DFT results

formula, symmetry, case, method, result
Zn4SeS3, R3m, -, r2SCAN, maximum polar-mode LO frequency ωLO 338 cm-1
CdGa2SnAs4, "I-42m, #121", hole transport, HSE06 + SOC, Seebeck coefficient at 900 K and a carrier concentration of 1e+18 cm⁻³ 312 μV/K; Seebeck coefficient at 900 K and a carrier concentration of 1e+19 cm⁻³ 417 μV/K; Seebeck coefficient at 900 K and a carrier concentration of 1e+20 cm⁻³ 240 μV/K; Seebeck coefficient at 900 K and a carrier concentration of 1e+21 cm⁻³ 106 μV/K